Computed values

We ran SevenNet-l3i5 (machine-learned potential) on monoclinic TiSiN2O in P21, monoclinic and found that its energy of formation is -1.75 eV/atom. When Sc2AlGaN4 in Cm is calculated with WC (remark: doubtful: it includes the strain energy of another functional's geometry), the energy of formation is -1.34 eV/atom. We ran LDA on monoclinic Ga4TeSeS2 in Pm, monoclinic (remark: doubtful: it relaxed to a cell whose proportions differ from the given one's by over 8%) and found that its energy of formation is -0.49 eV/atom. We ran PBE on monoclinic ReCrO6 in P21/m, monoclinic (remark: doubtful: it includes the strain energy of another functional's geometry) and found that its energy of formation is -1.47 eV/atom. We ran PBEsol on orthorhombic SnTiS4 in Imma, orthorhombic (remark: doubtful: it includes the strain energy of another functional's geometry) and found that its energy of formation is -0.83 eV/atom. When Pb6SeS5 in C2/m is calculated with PBE, the energy of formation is -0.55 eV/atom. We ran LDA on a 2D sheet of Pb3Sn4GeSe8 (remark: doubtful) and found that its energy of formation is -0.31 eV/atom. When monoclinic MoTa3Se8 in Cm, monoclinic is calculated with r2SCAN+D3(BJ), the energy of formation is -0.87 eV/atom. We ran PBE on monoclinic LiNa2N3C3O3 in Cm, monoclinic and found that its energy of formation is -1.00 eV/atom. We ran PBE on Rb2Pd3Se4 in Fddd and found that its energy of formation is -0.73 eV/atom. When hexagonal WVTaN3 in P-6, hexagonal is calculated with optB88-vdW, the energy of formation is -1.11 eV/atom. We ran optB88-vdW on monoclinic ZrHfGeSi3N8 in Pm, monoclinic (remark: doubtful: it includes the strain energy of another functional's geometry) and found that its energy of formation is -1.04 eV/atom. We ran LAK on Hf3ZrS8 in P2/m (remark: doubtful: it includes the strain energy of another functional's geometry) and found that its energy of formation is -1.82 eV/atom. When monoclinic ordered Ta0.6Nb0.4C in C2/m, monoclinic is calculated with SevenNet-l3i5 (machine-learned potential), the energy of formation is -0.59 eV/atom. When CoIr3Ga12 in Amm2 is calculated with LDA (remark: doubtful: it includes the strain energy of another functional's geometry), the energy of formation is -0.34 eV/atom. When a sheet of TiSnS2Se2 in Pm (1 layer) is calculated with r2SCAN+D3(BJ)-ATM, the energy of formation is -0.85 eV/atom.